Computed values

| Crystal | System | Functional | Remark | Result |
|---|---|---|---|---|
| clean Mo(110) surface | Al atom (in C2H6Al; bonded to 2 C, and to 3 Mo of the surface) of the adsorbed product of the step AlMe3 → AlMe2* + Me*, coverage 0.89 per nm² | PBEsol ΔSCF on r²SCAN+rVV10 geometries | its lab check passed, but had no case like this; its calibration, in a metal, may not carry over; the product may have lower forms | core-level Al 2p3/2 binding energy (from the Fermi level, calibrated to one measured line) 72.27 eV |
| RuAl(110) (clean surface) | surface Al atom (bonded to 6 Ru and 3 Al, and to N and C of the adsorbate; 0.3 Å below the adsorbate-free surface's top heavy atom) beside intact adsorbed pyridine, coverage 1.00 per nm² | r²SCAN ΔSCF on r²SCAN+rVV10 geometries | its lab check passed, but had no case like this; its calibration, in a metal, may not carry over | core-level Al 2p3/2 binding energy (from the Fermi level, calibrated to one measured line) 72.17 eV |
| bare NiAl(110) | surface Al atom (bonded to 6 Ni and 4 Al, and to F of the adsorbate; 0.1 Å above the adsorbate-free surface's top heavy atom) beside intact adsorbed SiMe3F, coverage 1.08 per nm² | RPBE ΔSCF on r²SCAN+rVV10 geometries | its lab check passed, but had no case like this; its calibration, in a metal, may not carry over | core-level Al 2p3/2 binding energy (from the Fermi level, calibrated to one measured line) 72.90 eV |
| clean (0001) face of Al2O3 in the alpha phase | surface Al atom (bonded to 5 O; 0.7 Å below the adsorbate-free surface's top heavy atom) beside reacted InMe3 (split into CH3In (on O) and 2 × CH3 (on Al)), coverage 0.73 per nm² | r²SCAN ΔSCF on r²SCAN+rVV10 geometries | its lab check passed, but had no case like this; its calibration, in a metal, may not carry over; other products may be lower | core-level Al 2p3/2 binding energy (from the vacuum level of the adsorbate-free surface, calibrated to one measured line) 78.54 eV |